Simulation summary

Crystal; Space group; Functional; D(E_F) [per eV per atom]
triclinic Hg₃SnH₄ (mercury tin hydride); P1̄, #2; DFT (r2SCAN); 0.13
CaYPd4Al2; P-6m2; DFT (r2SCAN); 0.49
hexagonal Ti₄AlC₂Bi; P6̄m2, #187; DFT (r2SCAN); 0.39
tetragonal intermetallic Ni₈Pd; I4/mmm, #139; DFT (r2SCAN); 1.18
tetragonal intermetallic HfCuIn₂; P4/mmm, #123; DFT (r2SCAN); 0.31
orthorhombic Ca₂Ni₂O₅ (calcium nickel oxide); Pbam, #55; r2SCAN+U; 0.25
hexagonal intermetallic Ta₆CrGa₂; P6̄2m, #189; DFT (r2SCAN); 0.75
orthorhombic intermetallic Y₂Ni₂Zn; Immm, #71; DFT (r2SCAN); 0.59
hexagonal intermetallic YIr₃Cu₂; P6/mmm, #191; DFT (r2SCAN); 0.60
rhombohedral intermetallic BaNiPdGa; R3m, #160; DFT (r2SCAN); 0.53
La5NiSn2; Pbam; DFT (r2SCAN); 0.67
hexagonal ordered Sr₀.₅Ca₀.₅Pd₂In; P6̄m2, #187; DFT (r2SCAN); 0.40
hexagonal intermetallic BaPd₅; P6/mmm, #191; DFT (r2SCAN); 0.91
tetragonal ordered Ba₀.₅Sr₁.₅PdO₂F₂; P4mm, #99; DFT (r2SCAN); 0.22
Ca3Cd2Ga; P-3m1; DFT (r2SCAN); 0.51
monoclinic intermetallic ZrTi₂Mn₉; C2/m, #12; DFT (r2SCAN); 0.62